PBE+U run on trigonal TlCrS2O8 (P321) finished: magnetic moment per atom = 0.00 μB per atom
DFT (r2SCAN) run on CrCuSeTe (P3m1), +1.6% uniaxial strain along [0001] finished: magnetic moment per atom = 0.75 μB per atom
DFT (LDA) run on rock-salt thulium arsenide finished: magnetic moment per atom = 0.84 μB per atom
DFT (r2SCAN) run on orthorhombic MnTa2NbO8 (Imm2) (remark: not the ground state) finished: magnetic moment per atom = 0.33 μB per atom
rSCAN run on monoclinic Cr2AlAs (P2_1) finished: magnetic moment per atom = 0.83 μB per atom
DFT (r2SCAN) run on orthorhombic CuCoPtNi (Pmmm), +1.5% biaxial strain parallel to (100) finished: magnetic moment per atom = 0.78 μB per atom
DFT (PBE) run on CuCrAsI (R3m), +3% biaxial strain in the (0001) plane, other dimensions held finished: magnetic moment per atom = 0.75 μB per atom
PBE+U run on monoclinic K2MnNiF8 (P2_1/c) finished: magnetic moment per atom = 0.42 μB per atom